r2SCAN meta-GGA predicts that La2Cr3O12 (space group Fddd) has a volume of 15.8 Å³ per atom.
r²SCAN+U gives NiPtO3 (space group R-3) a volume of 10.6 Å³ per atom.
r2SCAN meta-GGA gives NbMnNiIr (space group Pmmm) a volume of 13.8 Å³ per atom.
r²SCAN+rVV10 predicts that Rb3OCl (space group Pnma) has a volume of 28.5 Å³ per atom.
r2SCAN meta-GGA predicts that CaMgCu2Si2 (space group P-3m1) has a volume of 17.0 Å³ per atom.
r2SCAN meta-GGA predicts that Pd4AuZn3 (space group P4/mmm) has a volume of 14.6 Å³ per atom.
r2SCAN meta-GGA predicts that In2SnMoO8 (space group Cmmm) has a volume of 12.3 Å³ per atom.
r2SCAN meta-GGA predicts that Sr5Ga2 (space group Ibam) has a volume of 37.1 Å³ per atom.
r²SCAN+U predicts that KNaNpCl6 (space group P-31c) has a volume of 32.0 Å³ per atom.
r2SCAN meta-GGA gives Mo6Cr7 (space group R-3m) a volume of 13.5 Å³ per atom.
r2SCAN meta-GGA predicts that Ni4Pt3 (space group Immm) has a volume of 12.8 Å³ per atom.
r2SCAN meta-GGA predicts that Ag12GaSn3 (space group P4/mmm) has a volume of 18.4 Å³ per atom.
r²SCAN+U+rVV10 gives Cu2AuF8 (space group P-1) a volume of 12.7 Å³ per atom.
r²SCAN+rVV10 predicts that RbSb2Cl7 (space group P-1) has a volume of 29.6 Å³ per atom.
r2SCAN meta-GGA predicts that Na3Sm2BiS6 (space group C2/m) has a volume of 23.8 Å³ per atom.
r²SCAN+U+rVV10 gives Ag6CuCl12 (space group P-1) a volume of 23.2 Å³ per atom.